Simulation summary

Formula & Symmetry & System & Theory & Remark & Result \\
\hline
bare Pd(111) slab & - & surface Pd atom (bonded to 9 Pd, and to Cl of the adsorbate; 0.1 Å above the adsorbate-free surface's top heavy atom; one of 3 alike) beside intact adsorbed HfCl4, surface concentration Γ = 0.95 nm⁻² & r2SCAN on r2SCAN+rVV10 geometries & - & Bader charge on Pd in the ground state 0.09 e; net Bader charge of the core-ionized palladium atom, core-hole charge included 0.25 e \\
TiTaN2 & I4_1/amd, no. 141 & Pd diffusion via vacancies, ordered compound, not a random alloy, X_N–V_N pair (X = migrating atom) & DFT-r2SCAN & - & QTAIM (Bader) net atomic charge of Pd at the saddle point -1.15 e; local magnetic moment on Pd in the transition state 0 μ_B; defect relaxation volume in the saddle-point configuration 18.2 Å3; shortest Pd–Ti separation in the transition-state geometry 2.32 angstrom; shortest Pd–N separation in the transition-state geometry 2.32 angstrom; shortest Pd–Ta separation in the transition-state geometry 2.43 angstrom \\
tungsten mononitride (WN) & Pm-3m, no. 221 & Pd substituting for N & DFT-r2SCAN & - & Pd Bader charge -0.41 e; magnetic moment on the Pd atom 0 μ_B; relaxation volume 9.4 Å3; minimum Pd-N distance 2.33 angstrom; minimum Pd-W distance 2.53 angstrom \\
CoSi2 & Fm-3m & Pd migration by the interstitial mechanism & DFT-r2SCAN & a structure wasn't relaxed in its final electronic state & net atomic charge of Pd from Bader analysis, lowest-energy state -1.48 e; Pd magnetic moment in the lowest-energy configuration 0 μ_B; ground-state relaxation volume 11.0 Å3; minimum Pd-Si distance in the ground state 2.44 angstrom \\